First-principles data

WSe3 [P4/nmm] / rev-vdW-DF2 (remark: doubtful) / mean density of states in a window of roughly ±0.2 eV centred on E<sub>F</sub>: 0.328 states/eV per atom
ordered Zr<sub>0.5</sub>Ti<sub>0.5</sub>Se<sub>2</sub> [P2/m], under biaxial strain of -1.5% in the (100) plane / LDA / mean density of states in a window of roughly ±0.2 eV centred on E<sub>F</sub>: 0.242 states/eV per atom / E(ε) − E(0): 4.586 meV atom⁻¹ / mean in-plane normal stress in the tension-positive convention: -2.209 GPa
rock-salt ScN [Fm-3m], uniaxial strain ε = +1% along [001] / TPSS / mean density of states in a window of roughly ±0.2 eV centred on E<sub>F</sub>: 0.018 states/eV per atom
Ru<sub>2</sub>CaPbO<sub>6</sub> [I-42m] / PBEsol / mean density of states in a window of roughly ±0.2 eV centred on E<sub>F</sub>: 0.739 states/eV per atom / near-E<sub>F</sub> spin polarization: -30.29 % / largest atomic spin magnetic moment: 0.742 Bohr magnetons
TaMoTe<sub>4</sub> [P-6m2] / LDA / mean density of states in a window of roughly ±0.2 eV centred on E<sub>F</sub>: 0.532 states/eV per atom
4H hexagonal Ag, input structure in space group P63/mmc / revPBE / mean density of states in a window of roughly ±0.2 eV centred on E<sub>F</sub>: 0.268 states/eV per atom / mean Fermi velocity ⟨v<sub>F</sub>⟩: 13.81 10⁵ m/s
Au3In4Sn2 [P-3m1] / PBEsol / mean density of states in a window of roughly ±0.2 eV centred on E<sub>F</sub>: 0.345 states/eV per atom
NiAl [Pm-3m], on the lattice of PdAl / PBEsol / mean density of states in a window of roughly ±0.2 eV centred on E<sub>F</sub>: 0.503 states/eV per atom / mean Fermi velocity ⟨v<sub>F</sub>⟩: 6.592 10⁵ m/s / largest atomic spin magnetic moment: 0.000 Bohr magnetons
NiCo<sub>7</sub>Fe<sub>2</sub> [P3m1] / PW91 / mean density of states in a window of roughly ±0.2 eV centred on E<sub>F</sub>: 1.012 states/eV per atom / near-E<sub>F</sub> spin polarization: -58.57 % / largest atomic spin magnetic moment: 2.406 Bohr magnetons
SnAlMg<sub>6</sub> [P-6m2], ε<sub>biax</sub> = +2.25% in the (11-20) plane, all other strains zero / LDA / mean density of states in a window of roughly ±0.2 eV centred on E<sub>F</sub>: 0.374 states/eV per atom
NbTiSr<sub>2</sub>O<sub>6</sub> [P4/mmm], ε<sub>biax</sub> = +1.6% in the (100) plane, all other strains zero / PBE / mean density of states in a window of roughly ±0.2 eV centred on E<sub>F</sub>: 0.214 states/eV per atom / E(ε) − E(0): 8.168 meV atom⁻¹ / mean in-plane normal stress in the tension-positive convention: 6.045 GPa
Ga<sub>5</sub>Ba [P6/mmm] / r2SCAN / mean density of states in a window of roughly ±0.2 eV centred on E<sub>F</sub>: 0.422 states/eV per atom
TiPt2S6 [P-3m1] / PBE+D3(BJ) / mean density of states in a window of roughly ±0.2 eV centred on E<sub>F</sub>: 0.184 states/eV per atom
NbVN<sub>2</sub> [P-3m1] / r2SCAN / mean density of states in a window of roughly ±0.2 eV centred on E<sub>F</sub>: 0.421 states/eV per atom / mean Fermi velocity ⟨v<sub>F</sub>⟩: 2.829 10⁵ m/s
ZnPb<sub>2</sub>Se<sub>3</sub> [I4/mmm] / optB88-vdW (remark: doubtful) / mean density of states in a window of roughly ±0.2 eV centred on E<sub>F</sub>: 0.034 states/eV per atom
ordered Si<sub>0.5</sub>Ge<sub>0.5</sub> [I-4m2] / WC / mean density of states in a window of roughly ±0.2 eV centred on E<sub>F</sub>: 0.371 states/eV per atom / mean Fermi velocity ⟨v<sub>F</sub>⟩: 13.39 10⁵ m/s
ZrHfGe2Si2 [C2], -1.5% uniaxial strain along [001] / PBEsol / mean density of states in a window of roughly ±0.2 eV centred on E<sub>F</sub>: 0.308 states/eV per atom / E(ε) − E(0): 3.589 meV atom⁻¹ / uniaxial stress (tension positive): -4.479 GPa
Cd<sub>3</sub>AgCu<sub>3</sub>Co [P4mm] / PBE (remark: not the ground state) / mean density of states in a window of roughly ±0.2 eV centred on E<sub>F</sub>: 0.560 states/eV per atom / near-E<sub>F</sub> spin polarization: -40.20 % / largest atomic spin magnetic moment: 1.422 Bohr magnetons
LaIrP [I41md] / LDA / mean density of states in a window of roughly ±0.2 eV centred on E<sub>F</sub>: 0.637 states/eV per atom
Zr<sub>3</sub>CN<sub>2</sub> [Immm] / revPBE / mean density of states in a window of roughly ±0.2 eV centred on E<sub>F</sub>: 0.289 states/eV per atom
rhombohedral Sb, under biaxial strain of -1% in the (0001) plane / PBE (remark: doubtful) / mean density of states in a window of roughly ±0.2 eV centred on E<sub>F</sub>: 0.077 states/eV per atom
AlCuRu [P3m1], at 9 GPa / r2SCAN / mean density of states in a window of roughly ±0.2 eV centred on E<sub>F</sub>: 0.674 states/eV per atom / mean Fermi velocity ⟨v<sub>F</sub>⟩: 3.177 10⁵ m/s
ordered CuGa<sub>0.5</sub>Al<sub>1.5</sub> [Pmmm] / PBE / mean density of states in a window of roughly ±0.2 eV centred on E<sub>F</sub>: 0.334 states/eV per atom
Sc2AgTiN4 [P-6m2], -1.5% biaxial strain in the (0001) plane, other dimensions held / revPBE / mean density of states in a window of roughly ±0.2 eV centred on E<sub>F</sub>: 0.172 states/eV per atom / E(ε) − E(0): 6.599 meV atom⁻¹ / mean in-plane normal stress in the tension-positive convention: -5.708 GPa